Relaxed structures from a DFT study of these cases:
- an O vacancy with added Cl near the interface of nitrided SiO2 on the polar faces of 4H-SiC
- an O vacancy near the interface of nitrided SiO2 on the polar faces of 4H-SiC

They can include metastable forms and reference structures, such as a clean host or a free molecule. Learned potentials proposed many of the starting structures, and made any amorphous part.

A periodic cell (C83ClH3N13O61Si122, charge +1), relaxed in HSE06:
283
Lattice="11.0972 0 0 -0.4268 11.089 0 -0.4669 -0.38 26.8402" pbc="T T T"
C 7.99 0.7 0.564
C 2.033 2.06 0.731
C 3.291 7.29 0.7
C 0.208 7.943 0.686
C 10.133 2.936 0.818
C 6.339 6.517 0.76
N 5.009 1.379 0.946
C 1.218 5.058 0.884
N 8.375 8.788 0.906
N 5.408 9.568 0.889
N 10.547 10.97 0.918
N 7.099 3.608 0.991
N 4.197 4.285 0.994
N 9.251 5.823 1.025
N 2.453 10.25 0.962
Si 9.733 1.133 1.326
Si 5.029 7.855 1.298
Si 1.994 8.55 1.339
Si 10.048 9.287 1.305
Si 7.105 10.008 1.271
Si 1.58 0.324 1.375
Si 6.684 1.904 1.367
Si 3.763 2.59 1.379
Si 0.769 3.332 1.44
Si 8.779 4.136 1.445
Si 5.845 4.779 1.45
Si 2.949 5.517 1.44
Si 8.049 7.077 1.413
Si 4.142 10.76 1.38
Si -0.158 6.249 1.479
C 9.685 1.136 3.228
C 4.994 7.777 3.211
C 1.994 8.5 3.237
C 10.128 9.241 3.219
C 7.13 10.033 3.198
C 1.58 0.382 3.263
C 6.712 1.86 3.256
C 3.715 2.595 3.273
C 0.748 3.336 3.306
C 8.834 4.091 3.312
C 5.858 4.832 3.315
C 2.885 5.568 3.307
C -0.118 6.291 3.329
C 7.979 7.06 3.288
C 4.144 10.737 3.265
Si 8.84 10.489 3.85
Si 6.278 0.144 3.885
Si 3.288 0.874 3.898
Si 0.302 1.608 3.891
Si 8.409 2.356 3.895
Si 5.428 3.094 3.904
Si 2.456 3.833 3.919
Si 10.549 4.565 3.927
Si 7.559 5.333 3.926
Si 4.585 6.068 3.91
Si 1.593 6.791 3.912
Si 9.69 7.542 3.908
Si 6.699 8.303 3.864
Si 3.71 9.01 3.868
Si 0.724 9.742 3.877
C 6.276 0.145 5.787
C 3.291 0.88 5.793
C 0.301 1.614 5.784
C 8.413 2.358 5.789
C 5.433 3.101 5.794
C 2.449 3.841 5.803
C 10.55 4.576 5.807
C 7.558 5.332 5.807
C 4.581 6.071 5.798
C 1.589 6.798 5.801
C 9.688 7.545 5.795
C 6.695 8.291 5.773
C 3.711 9.011 5.777
C 0.728 9.743 5.776
C 8.837 10.486 5.758
Si 1.582 0.377 6.393
Si 9.69 1.116 6.387
Si 6.707 1.867 6.41
Si 3.729 2.608 6.407
Si 0.737 3.343 6.403
Si 8.834 4.092 6.4
Si 5.852 4.832 6.415
Si 2.877 5.572 6.41
Si -0.127 6.313 6.402
Si 7.978 7.059 6.41
Si 4.995 7.792 6.412
Si 2.008 8.521 6.416
Si 10.118 9.266 6.404
Si 7.129 10.007 6.4
Si 4.141 10.737 6.408
C 1.584 0.375 8.277
C 9.689 1.115 8.271
C 6.706 1.874 8.305
C 3.734 2.614 8.29
C 0.737 3.348 8.29
C 8.827 4.102 8.277
C 5.847 4.834 8.307
C 2.879 5.574 8.291
C -0.132 6.322 8.281
C 7.979 7.059 8.306
C 4.992 7.789 8.307
C 2.006 8.523 8.318
C 10.119 9.273 8.303
C 7.126 10.007 8.299
C 4.139 10.739 8.31
Si -0.117 -0.093 8.922
Si 7.986 0.642 8.919
Si 4.997 1.378 8.928
Si 2.036 2.089 8.876
Si 10.094 2.85 8.85
Si 7.129 3.606 8.92
Si 4.143 4.34 8.938
Si 1.164 5.11 8.877
Si 9.269 5.823 8.913
Si 6.271 6.559 8.932
Si 3.287 7.292 8.946
Si 0.293 8.035 8.939
Si 8.412 8.786 8.926
Si 5.419 9.506 8.935
Si 2.429 10.247 8.944
C 2.046 2.081 10.74
C 10.085 2.851 10.705
C 1.164 5.125 10.742
C -0.111 -0.08 10.837
C 7.987 0.65 10.827
C 4.993 1.381 10.834
C 7.136 3.615 10.822
C 9.273 5.828 10.816
C 6.273 6.561 10.833
C 8.413 8.798 10.823
C 5.41 9.497 10.839
C 4.145 4.344 10.85
C 3.277 7.286 10.856
C 0.279 8.036 10.851
C 2.42 10.244 10.859
Si 0.735 3.352 11.125
Si 9.709 1.159 11.41
Si 6.698 1.891 11.415
Si 3.702 2.618 11.448
Si 8.868 4.096 11.391
Si 7.988 7.068 11.417
Si 7.115 10.012 11.431
Si 4.135 10.738 11.446
Si 1.59 0.41 11.489
Si 5.86 4.84 11.465
Si 2.842 5.558 11.477
Si -0.12 6.297 11.472
Si 4.981 7.764 11.482
Si 1.983 8.511 11.476
Si 10.117 9.294 11.46
C 0.736 3.345 12.852
C 9.725 1.189 13.35
C 6.684 1.905 13.322
C 8.909 4.095 13.314
C 7.997 7.084 13.284
C 7.103 10.026 13.324
C 4.131 10.729 13.341
C 3.686 2.629 13.361
C 5.902 4.849 13.387
C 2.82 5.521 13.418
C -0.131 6.275 13.43
C 4.962 7.735 13.41
C 1.963 8.502 13.365
C 10.109 9.332 13.375
C 1.585 0.433 13.482
Si 8.412 2.406 13.768
Si 6.248 0.168 13.912
Si 0.375 1.865 13.884
Si 2.213 3.759 13.868
Si -0.36 4.413 13.871
Si 7.656 5.366 13.9
Si 9.675 7.601 13.948
Si 3.676 8.995 13.924
Si 8.794 10.556 13.912
Si 3.327 0.905 13.987
Si 5.405 3.155 13.986
Si 6.691 8.276 13.952
Si 4.543 5.975 14.052
Si 1.564 6.752 14.078
Si 0.717 9.758 14.064
C 0.737 3.326 15.167
H 6.715 8.286 15.433
O 7.967 5.473 15.511
O 3.479 8.954 15.547
O 3.624 0.98 15.613
O 8.53 10.719 15.565
N 6.27 0.411 15.667
N 5.37 3.107 15.747
O 4.532 5.665 15.69
N 9.497 7.805 15.66
N 0.733 9.441 15.809
N 1.624 6.81 15.856
Cl 8.566 2.505 15.994
Si 7.818 0.479 16.315
Si 5.019 1.485 16.288
H 0.727 3.302 16.256
Si 2.127 8.45 16.291
Si 8.979 6.353 16.423
Si 4.995 4.496 16.739
O 10.343 5.465 16.685
Si -0.615 8.788 16.695
Si 0.603 6.265 17.173
O 6.123 5.167 17.695
O 8.191 6.791 17.732
O 0.022 7.691 17.713
O 3.92 3.911 17.843
O 2.578 8.448 17.819
O 9.775 9.706 17.825
O 7.802 0.56 17.864
O 4.892 1.505 17.898
Si 6.878 6.321 18.538
O 1.142 5.645 18.59
Si 3.991 2.568 18.77
O 5.953 7.627 18.776
O 0.275 0.636 18.86
O 2.513 1.965 18.983
Si 10.03 10.436 19.247
Si 7.6 0.247 19.436
Si 2.441 8.831 19.37
O 2.082 10.407 19.407
O 5.981 10.254 19.528
Si 1.719 0.721 19.603
O 7.465 5.73 19.907
Si 5.488 8.734 19.864
O 8.593 10.744 19.853
Si 0.673 6.342 20.026
O 3.896 8.682 20.035
O 10.139 6.161 20.118
O 1.391 7.811 20.068
O 7.452 1.675 20.154
O 4.638 2.758 20.224
O -0.337 9.78 20.569
Si 8.81 5.472 20.769
O 8.936 3.846 20.899
O 1.402 0.852 21.197
O 6.148 8.334 21.271
Si 7.928 2.663 21.369
O 1.196 5.642 21.391
Si 5.128 2.579 21.755
O 6.551 3.342 21.897
Si 0.211 10.649 21.853
O 5.44 1.043 22.181
O 8.551 6.125 22.211
O 7.562 10.369 22.179
O 8.643 1.778 22.516
Si 6.582 9.154 22.581
O 10.5 -0.021 22.776
O 3.989 3.097 22.753
O 1.269 9.903 22.82
Si 8.95 0.268 23.02
Si 1.296 5.763 22.999
O 5.311 9.795 23.328
O 1.847 4.355 23.528
Si 7.736 6.578 23.512
O 2.331 6.911 23.456
O 7.357 8.136 23.516
Si 5.281 0.228 23.574
O 6.404 5.677 23.683
O -0.094 6.091 23.743
O 3.721 0.216 23.896
Si 3.189 3.644 24.037
Si 2.04 10.348 24.181
O 8.598 -0.027 24.584
O 4.583 7.294 24.666
O 6.141 0.874 24.803
O 4.203 4.66 24.778
Si 5.292 5.846 24.833
O 8.649 6.482 24.816
Si 2.992 7.51 24.793
O 2.573 9.043 24.94
O 1.512 0.122 25.147
O 2.646 2.527 25.07
Si 10.141 6.026 25.111
O -0.047 2.141 25.227
O 8.29 2.342 25.36
Si 7.604 0.853 25.532
O 10.005 4.449 25.491
Si 1.431 1.645 25.695
Si 9.746 2.894 25.84
O 2.553 6.703 26.138
O -0.291 7.13 26.135
O 6.103 5.872 26.221
H 0.794 4.681 26.635

A periodic cell (C83ClH3N13O61Si122, net moment 1 μB), relaxed in HSE06:
283
Lattice="11.0972 0 0 -0.4268 11.089 0 -0.4669 -0.38 26.8402" pbc="T T T"
C 7.994 0.704 0.562
C 2.037 2.063 0.73
C 3.294 7.294 0.701
C 0.21 7.946 0.687
C 10.136 2.939 0.818
C 6.341 6.521 0.762
N 5.012 1.382 0.947
C 1.222 5.062 0.884
N 8.378 8.791 0.907
N 5.41 9.571 0.889
N 10.55 10.973 0.917
N 7.101 3.612 0.991
N 4.2 4.288 0.994
N 9.254 5.827 1.025
N 2.456 10.253 0.961
Si 9.736 1.136 1.327
Si 5.031 7.859 1.301
Si 1.997 8.553 1.343
Si 10.051 9.29 1.309
Si 7.108 10.012 1.273
Si 1.583 0.328 1.377
Si 6.688 1.907 1.369
Si 3.766 2.593 1.382
Si 0.772 3.335 1.442
Si 8.782 4.139 1.448
Si 2.952 5.521 1.442
Si 8.051 7.08 1.416
Si 4.145 10.763 1.383
Si 5.848 4.782 1.453
Si -0.155 6.253 1.481
C 9.688 1.139 3.227
C 4.997 7.78 3.212
C 1.996 8.503 3.238
C 10.131 9.244 3.219
C 7.133 10.036 3.198
C 1.583 0.385 3.263
C 6.715 1.863 3.256
C 3.718 2.598 3.274
C 0.752 3.339 3.306
C 8.836 4.094 3.312
C 5.861 4.835 3.316
C 2.888 5.571 3.307
C -0.116 6.294 3.33
C 7.982 7.063 3.289
C 4.146 10.74 3.265
Si 6.281 0.147 3.889
Si 3.291 0.876 3.903
Si 0.304 1.611 3.895
Si 8.412 2.359 3.9
Si 5.432 3.096 3.909
Si 2.459 3.836 3.923
Si 10.552 4.567 3.931
Si 7.562 5.335 3.93
Si 4.588 6.07 3.915
Si 1.595 6.794 3.916
Si 9.693 7.545 3.912
Si 6.703 8.306 3.869
Si 3.713 9.013 3.873
Si 0.726 9.745 3.881
Si 8.843 10.492 3.854
C 6.279 0.148 5.787
C 3.293 0.883 5.794
C 0.303 1.616 5.784
C 8.416 2.36 5.79
C 5.436 3.103 5.795
C 2.452 3.843 5.804
C 10.553 4.578 5.807
C 7.561 5.334 5.808
C 4.584 6.073 5.799
C 1.592 6.801 5.801
C 9.691 7.548 5.796
C 6.698 8.293 5.774
C 3.714 9.014 5.778
C 0.73 9.745 5.776
C 8.839 10.489 5.758
Si 1.584 0.38 6.399
Si 9.693 1.119 6.395
Si 6.71 1.869 6.418
Si 3.732 2.61 6.414
Si 0.739 3.344 6.41
Si 8.836 4.094 6.407
Si 5.856 4.833 6.422
Si 2.88 5.573 6.416
Si -0.124 6.315 6.408
Si 7.981 7.061 6.416
Si 4.997 7.795 6.418
Si 2.011 8.523 6.422
Si 10.121 9.269 6.411
Si 7.132 10.01 6.407
Si 4.144 10.74 6.415
C 1.585 0.378 8.278
C 9.691 1.117 8.273
C 6.71 1.875 8.306
C 3.738 2.616 8.291
C 0.739 3.349 8.29
C 8.83 4.102 8.279
C 5.851 4.834 8.309
C 2.881 5.576 8.292
C -0.129 6.324 8.281
C 7.982 7.06 8.306
C 4.994 7.791 8.306
C 2.008 8.525 8.317
C 10.122 9.276 8.303
C 7.128 10.01 8.3
C 4.141 10.742 8.311
Si -0.116 -0.089 8.935
Si 7.989 0.645 8.933
Si 5.003 1.381 8.94
Si 2.039 2.091 8.884
Si 10.095 2.849 8.863
Si 7.133 3.605 8.933
Si 4.146 4.341 8.945
Si 1.166 5.111 8.884
Si 9.272 5.822 8.92
Si 6.274 6.56 8.938
Si 0.294 8.037 8.945
Si 8.415 8.788 8.931
Si 5.421 9.508 8.941
Si 2.43 10.249 8.95
Si 3.289 7.293 8.951
C 2.05 2.083 10.742
C 10.086 2.85 10.711
C 1.166 5.125 10.743
C -0.111 -0.075 10.842
C 7.991 0.653 10.832
C 5.001 1.385 10.838
C 7.14 3.613 10.827
C 9.276 5.826 10.813
C 6.275 6.56 10.832
C 8.416 8.8 10.82
C 5.412 9.498 10.837
C 4.148 4.346 10.851
C 3.278 7.287 10.855
C 0.28 8.037 10.851
C 2.42 10.246 10.856
Si 0.735 3.35 11.135
Si 9.708 1.163 11.446
Si 8.87 4.093 11.414
Si 7.994 7.068 11.415
Si 7.118 10.015 11.438
Si 1.591 0.413 11.5
Si 6.709 1.892 11.451
Si 3.708 2.619 11.458
Si 5.865 4.837 11.473
Si 2.845 5.559 11.483
Si -0.12 6.297 11.478
Si 4.984 7.766 11.485
Si 1.984 8.514 11.479
Si 10.118 9.299 11.469
Si 4.136 10.741 11.45
C 0.738 3.344 12.857
C 6.699 1.903 13.344
C 8.91 4.091 13.31
C 8.002 7.083 13.274
C 7.104 10.024 13.315
C 4.131 10.73 13.329
C 9.723 1.19 13.368
C 3.692 2.632 13.362
C 5.907 4.845 13.386
C 2.823 5.522 13.418
C -0.127 6.276 13.43
C 4.963 7.733 13.409
C 1.964 8.505 13.364
C 10.109 9.335 13.373
C 1.591 0.438 13.485
Si 6.254 0.168 13.926
Si 0.366 1.864 13.896
Si 8.427 2.411 13.923
Si 2.215 3.757 13.873
Si -0.368 4.407 13.876
Si 7.666 5.361 13.897
Si 9.677 7.606 13.945
Si 6.697 8.276 13.933
Si 3.679 9.003 13.92
Si 8.786 10.563 13.948
Si 3.335 0.908 13.995
Si 5.421 3.141 13.994
Si 4.55 5.968 14.051
Si 1.566 6.754 14.074
Si 0.713 9.764 14.06
C 0.749 3.333 15.169
H 6.723 8.303 15.42
O 7.935 5.524 15.507
O 3.476 8.956 15.543
O 3.634 0.997 15.615
O 8.523 10.65 15.575
N 6.232 0.312 15.662
N 5.386 3.086 15.75
O 4.541 5.648 15.687
N 9.502 7.804 15.658
N 0.73 9.451 15.807
N 1.625 6.817 15.854
Cl 8.626 2.599 15.963
Si 5.069 1.445 16.284
H 0.729 3.309 16.256
Si 2.122 8.459 16.285
Si 8.976 6.356 16.418
Si 7.144 10.697 16.502
Si 5.018 4.476 16.73
O 10.343 5.475 16.682
Si -0.625 8.801 16.688
Si 0.597 6.278 17.163
O 6.125 5.175 17.697
O 8.207 6.79 17.743
O 0.026 7.707 17.708
O 7.745 0.587 17.784
O 3.94 3.906 17.842
O 2.578 8.462 17.815
O 9.762 9.701 17.836
O 4.899 1.484 17.897
Si 6.882 6.328 18.531
O 1.139 5.662 18.587
O 0.294 0.641 18.836
Si 4.006 2.557 18.751
O 5.962 7.638 18.776
O 2.521 1.972 18.974
Si 10.017 10.471 19.232
Si 7.592 0.3 19.355
Si 2.45 8.841 19.365
O 2.09 10.415 19.422
O 5.998 10.274 19.541
Si 1.727 0.731 19.589
O 9.018 -0.255 19.829
O 7.46 5.746 19.913
Si 5.502 8.755 19.854
Si 0.672 6.36 20.016
O 3.907 8.693 20.027
O 7.428 1.715 20.113
O 10.139 6.181 20.123
O 1.396 7.827 20.072
O 4.632 2.753 20.22
O -0.363 9.809 20.567
Si 8.809 5.483 20.761
O 8.94 3.859 20.893
O 1.401 0.871 21.184
Si 7.92 2.674 21.335
O 6.146 8.338 21.269
O 1.195 5.656 21.385
Si 5.133 2.586 21.742
Si 0.206 10.674 21.839
O 6.551 3.357 21.886
O 5.451 1.054 22.182
O 8.555 6.126 22.213
O 7.599 10.348 22.172
O 8.624 1.779 22.488
Si 6.594 9.156 22.572
O 10.512 0.016 22.783
O 3.997 3.102 22.751
O 1.265 9.921 22.808
Si 8.954 0.28 23.001
Si 1.297 5.769 22.989
O 5.333 9.81 23.328
O 1.848 4.358 23.517
Si 7.735 6.577 23.509
O 2.335 6.911 23.455
O 7.348 8.131 23.519
Si 5.29 0.238 23.57
O 6.405 5.674 23.687
O -0.088 6.097 23.744
O 3.728 0.218 23.888
Si 3.191 3.649 24.028
Si 2.041 10.357 24.167
O 8.596 -0.009 24.57
O 4.585 7.301 24.667
O 6.138 0.887 24.808
O 4.198 4.668 24.776
Si 5.292 5.85 24.833
O 8.65 6.483 24.814
Si 2.993 7.516 24.79
O 2.57 9.049 24.927
O 1.52 0.129 25.143
O 2.647 2.535 25.066
Si 10.144 6.03 25.109
O -0.044 2.146 25.229
O 8.293 2.353 25.36
Si 7.606 0.863 25.526
O 10.011 4.455 25.492
Si 1.435 1.65 25.693
Si 9.75 2.899 25.842
O 2.553 6.714 26.137
O -0.29 7.135 26.135
O 6.1 5.874 26.223
H 0.797 4.685 26.636

A periodic cell (C83ClH3N13O61Si122, charge -1), relaxed in HSE06:
283
Lattice="11.0972 0 0 -0.4268 11.089 0 -0.4669 -0.38 26.8402" pbc="T T T"
C 7.994 0.705 0.559
C 2.039 2.064 0.728
C 3.293 7.294 0.7
C 0.21 7.945 0.684
C 10.138 2.94 0.817
C 6.341 6.519 0.761
N 5.013 1.381 0.946
C 1.222 5.062 0.882
N 8.379 8.79 0.905
N 5.411 9.57 0.888
N 10.551 10.973 0.915
N 7.102 3.611 0.99
N 4.201 4.288 0.993
N 9.254 5.825 1.024
N 2.456 10.252 0.96
Si 9.736 1.136 1.325
Si 5.032 7.858 1.3
Si 1.997 8.553 1.343
Si 10.052 9.29 1.308
Si 7.109 10.012 1.272
Si 1.584 0.328 1.375
Si 6.689 1.906 1.368
Si 3.767 2.592 1.382
Si 0.773 3.335 1.441
Si 8.782 4.138 1.448
Si 2.953 5.52 1.442
Si 8.051 7.079 1.416
Si 4.145 10.762 1.382
Si 5.849 4.781 1.454
Si -0.155 6.252 1.479
C 9.689 1.137 3.224
C 4.997 7.778 3.209
C 1.997 8.501 3.236
C 10.131 9.243 3.217
C 7.134 10.035 3.195
C 1.584 0.384 3.26
C 6.716 1.861 3.254
C 3.719 2.596 3.272
C 0.752 3.338 3.304
C 8.837 4.092 3.31
C 5.861 4.833 3.314
C 2.889 5.569 3.305
C -0.115 6.293 3.327
C 7.982 7.062 3.287
C 4.147 10.738 3.263
Si 6.282 0.146 3.89
Si 3.292 0.875 3.904
Si 0.305 1.609 3.895
Si 8.413 2.357 3.9
Si 5.432 3.094 3.91
Si 2.46 3.834 3.924
Si 10.553 4.565 3.931
Si 7.562 5.333 3.931
Si 4.589 6.069 3.916
Si 1.596 6.792 3.916
Si 9.694 7.544 3.912
Si 6.703 8.304 3.869
Si 3.714 9.011 3.874
Si 0.727 9.743 3.881
Si 8.843 10.491 3.855
C 6.28 0.145 5.785
C 3.294 0.88 5.792
C 0.304 1.613 5.781
C 8.416 2.357 5.787
C 5.437 3.099 5.793
C 2.453 3.84 5.801
C 10.553 4.575 5.804
C 7.562 5.331 5.805
C 4.585 6.07 5.796
C 1.593 6.798 5.798
C 9.692 7.545 5.793
C 6.698 8.291 5.771
C 3.715 9.011 5.775
C 0.731 9.743 5.773
C 8.84 10.486 5.755
Si 1.584 0.377 6.402
Si 9.693 1.115 6.397
Si 6.711 1.866 6.421
Si 3.733 2.607 6.417
Si 0.74 3.341 6.412
Si 8.837 4.09 6.409
Si 5.857 4.83 6.425
Si 2.881 5.57 6.418
Si -0.123 6.312 6.409
Si 7.982 7.058 6.419
Si 4.998 7.792 6.42
Si 2.012 8.521 6.424
Si 10.122 9.266 6.413
Si 7.132 10.007 6.41
Si 4.145 10.737 6.418
C 1.586 0.374 8.276
C 9.692 1.112 8.27
C 6.711 1.871 8.304
C 3.739 2.612 8.289
C 0.74 3.345 8.287
C 8.831 4.097 8.275
C 5.851 4.83 8.306
C 2.882 5.571 8.289
C -0.128 6.32 8.277
C 7.983 7.056 8.303
C 4.995 7.787 8.304
C 2.009 8.522 8.313
C 10.123 9.272 8.3
C 7.129 10.006 8.297
C 4.143 10.738 8.309
Si -0.115 -0.093 8.94
Si 7.99 0.64 8.94
Si 5.005 1.377 8.946
Si 2.04 2.087 8.887
Si 10.096 2.844 8.866
Si 7.134 3.6 8.937
Si 4.148 4.337 8.948
Si 1.167 5.106 8.886
Si 9.273 5.817 8.921
Si 6.274 6.556 8.941
Si 0.295 8.033 8.948
Si 8.415 8.785 8.935
Si 5.423 9.505 8.946
Si 3.29 7.29 8.953
Si 2.431 10.246 8.953
C 2.052 2.078 10.74
C 10.087 2.843 10.709
C 1.167 5.12 10.74
C -0.11 -0.08 10.84
C 7.992 0.646 10.83
C 5.003 1.38 10.837
C 7.141 3.607 10.824
C 4.149 4.341 10.848
C 9.278 5.818 10.806
C 6.276 6.555 10.828
C 3.278 7.282 10.85
C 0.28 8.032 10.846
C 8.416 8.795 10.816
C 5.413 9.494 10.836
C 2.422 10.242 10.853
Si 0.735 3.344 11.137
Si 8.872 4.085 11.418
Si 7.996 7.062 11.414
Si 1.592 0.408 11.506
Si 9.707 1.155 11.459
Si 6.713 1.884 11.463
Si 3.711 2.613 11.463
Si 5.867 4.831 11.476
Si 2.846 5.554 11.486
Si -0.119 6.292 11.48
Si 4.984 7.762 11.488
Si 1.984 8.51 11.48
Si 10.116 9.295 11.476
Si 7.12 10.011 11.455
Si 4.139 10.737 11.46
C 0.739 3.337 12.857
C 6.705 1.895 13.344
C 8.912 4.082 13.309
C 8.007 7.07 13.26
C 7.105 10.016 13.319
C 4.134 10.726 13.328
C 9.724 1.181 13.368
C 3.695 2.627 13.361
C 5.908 4.838 13.383
C 2.824 5.516 13.415
C -0.126 6.269 13.425
C 4.96 7.726 13.399
C 1.964 8.501 13.358
C 10.108 9.328 13.365
C 1.593 0.434 13.482
Si 0.361 1.855 13.897
Si 8.429 2.398 13.937
Si 2.218 3.749 13.873
Si -0.369 4.4 13.877
Si 7.668 5.355 13.894
Si 9.675 7.603 13.941
Si 6.703 8.266 13.934
Si 3.682 9.002 13.919
Si 6.264 0.158 13.969
Si 3.342 0.901 14.005
Si 5.429 3.13 14.002
Si 4.552 5.965 14.048
Si 8.78 10.554 13.999
Si 1.566 6.751 14.07
Si 0.707 9.76 14.054
C 0.752 3.327 15.166
H 6.729 8.277 15.418
O 7.93 5.522 15.502
O 3.464 8.95 15.537
O 3.629 1.009 15.62
O 8.547 10.618 15.597
N 6.232 0.29 15.67
O 4.541 5.647 15.681
N 9.499 7.795 15.652
N 5.389 3.084 15.751
N 1.621 6.818 15.848
N 0.719 9.451 15.797
Cl 8.64 2.596 15.962
Si 5.101 1.415 16.278
H 0.732 3.305 16.253
Si 2.107 8.464 16.278
Si 8.969 6.355 16.416
Si 7.081 10.42 16.628
Si 5.022 4.472 16.723
O 10.339 5.47 16.675
Si 10.446 8.823 16.678
Si 0.584 6.287 17.151
O 7.707 0.609 17.746
O 6.122 5.178 17.694
O 0.009 7.712 17.691
O 3.938 3.916 17.839
O 8.214 6.77 17.753
O 2.559 8.473 17.81
O 4.888 1.486 17.894
O 9.802 9.724 17.857
Si 6.876 6.332 18.53
O 1.131 5.678 18.581
Si 4.01 2.562 18.738
O 5.947 7.623 18.804
O 0.285 0.688 18.866
O 2.521 1.994 18.987
Si 10.005 10.511 19.239
Si 7.582 0.331 19.3
Si 2.447 8.86 19.356
O 2.076 10.432 19.421
Si 1.726 0.753 19.597
O 5.994 10.308 19.602
O 9.008 -0.21 19.829
Si 5.506 8.78 19.844
O 7.456 5.739 19.913
Si 0.668 6.382 20.004
O 3.904 8.716 20.016
O 7.417 1.737 20.104
O 10.136 6.193 20.129
O 1.39 7.847 20.07
O 4.633 2.767 20.214
O -0.376 9.842 20.579
Si 8.806 5.487 20.755
O 8.948 3.866 20.906
O 1.421 0.886 21.201
Si 7.918 2.677 21.322
O 6.129 8.341 21.273
O 1.196 5.674 21.376
Si 5.138 2.597 21.729
Si 0.208 10.695 21.843
O 6.554 3.366 21.891
O 5.449 1.066 22.184
O 8.553 6.133 22.211
O 7.629 10.328 22.181
O 8.613 1.781 22.486
Si 6.596 9.158 22.564
O 4.001 3.111 22.746
O 10.526 0.047 22.802
O 1.262 9.927 22.813
Si 8.96 0.287 22.996
Si 1.297 5.777 22.977
O 5.347 9.826 23.334
O 1.847 4.365 23.506
Si 7.73 6.578 23.503
O 2.336 6.915 23.455
O 7.329 8.127 23.527
Si 5.295 0.25 23.567
O 6.404 5.669 23.69
O -0.086 6.102 23.741
O 3.733 0.222 23.895
Si 3.19 3.655 24.016
Si 2.044 10.361 24.165
O 8.599 0.003 24.57
O 4.585 7.302 24.674
O 6.136 0.901 24.812
O 4.19 4.674 24.776
Si 5.29 5.85 24.831
O 8.648 6.482 24.81
Si 2.993 7.519 24.789
O 2.571 9.052 24.928
O 1.527 0.132 25.149
O 2.643 2.543 25.059
Si 10.143 6.034 25.102
O -0.043 2.149 25.231
O 8.291 2.363 25.364
Si 7.606 0.871 25.521
O 10.015 4.458 25.492
Si 1.438 1.654 25.69
Si 9.751 2.903 25.84
O 2.549 6.717 26.137
O -0.292 7.137 26.132
O 6.099 5.869 26.223
H 0.797 4.685 26.634
